- RaAs2O6 (space group P-31m), (10-11) face, film thickness 13.9 Å: r²SCAN+rVV10 (remark: doubtful: the cell isn't fully relaxed) ionization energy 6.8 eV
- CsBeF3 (space group P212121), (100) surface, 7.2 Å film: r²SCAN ionization energy 7.4 eV
- Zn5Se2Te3 (space group Imm2), (100) face, film thickness 4.2 Å: HSE06 ionization energy 6.1 eV
- magnesium cyanamide (MgCN2) (space group P63/mmc), (11-20) face, film thickness 4.9 Å: HSEsol ionization energy 5.8 eV
- SnPb2S3 (space group Pmmn), (010) face, film thickness 6.2 Å: PBEsol ionization energy 3.7 eV
- BaSbSe2F (space group P21/c), isolated sheet, 1-layer: rev-vdW-DF2 ionization energy 5.7 eV
- cobalt phosphosulfide (CoPS) (space group P21/c), (001) face, film thickness 13.3 Å: LDA ionization energy 5.1 eV
- zirconium tetrafluoride (ZrF4), isolated sheet: LDA ionization energy 10.2 eV